Simulation summary

[DFT (PBEsol)] Sc3Rh4Cu (space group R-3m), (10-10) surface, 3.8 Å film: surface energy per unit area = 2.05 J/m²
[HSE06 hybrid DFT] La2NiCuGe2(11-20) (space group No. 187), film thickness 4.2 Å (remark: doubtful: it includes the strain energy of another functional's geometry): surface energy per unit area = 1.23 J/m²
[DFT-LDA] La6PSb5(010) (space group No. 12), film thickness 13.5 Å (remark: doubtful: it includes the strain energy of another functional's geometry): surface energy per unit area = 1.06 J/m²
[DFT (PBEsol)] Fe2Ni(001) (space group No. 63), film thickness 6.8 Å: surface energy per unit area = 2.70 J/m²
[SevenNet-l3i5 (machine-learned potential)] Hf2PtGa2(001) (space group No. 12), film thickness 8.6 Å: surface energy per unit area = 1.34 J/m²
[r2SCAN meta-GGA] CoPd4Al5 (space group P4/mmm), (101) surface, 5.8 Å film (remark: doubtful): surface energy per unit area = 1.96 J/m²
[HSE06 hybrid DFT] UWC2(001) (space group No. 62), film thickness 16.5 Å (remark: doubtful: it includes the strain energy of another functional's geometry): surface energy per unit area = 3.35 J/m²
[r2SCAN meta-GGA] Fe3CoNi6(010) (space group No. 11), film thickness 4.0 Å: surface energy per unit area = 2.17 J/m²
[PET-OMat-S (machine-learned potential)] HgSbTeI(010) (space group No. 8), film thickness 6.4 Å: surface energy per unit area = 0.26 J/m²
[DFT (PBEsol)] InGa4NAs4(11-20) (space group No. 160), film thickness 3.9 Å: surface energy per unit area = 0.51 J/m²
[MACE-MPA-0 (machine-learned potential)] GaAl2As3(11-20) (space group No. 156), film thickness 8.0 Å: surface energy per unit area = 0.62 J/m²
[HSE06 hybrid DFT] SrMgPdSi2(100) (space group No. 119), film thickness 8.5 Å (remark: doubtful: it includes the strain energy of another functional's geometry): surface energy per unit area = 1.06 J/m²
[DFT (PBEsol)] YZn2Ga2(100) (space group No. 129), film thickness 6.1 Å: surface energy per unit area = 1.30 J/m²
[PET-OMat-S (machine-learned potential)] ZrCuAl (space group P-62m), (10-10) surface, 5.7 Å film: surface energy per unit area = 1.88 J/m²
[MACE-MPA-0 (machine-learned potential)] Sc2MnRh3(100) (space group No. 65), film thickness 8.7 Å: surface energy per unit area = 1.65 J/m²
[PET-MAD-S 1.6 (machine-learned potential)] SrInAlGe2(11-20) (space group No. 156), film thickness 6.5 Å: surface energy per unit area = 0.78 J/m²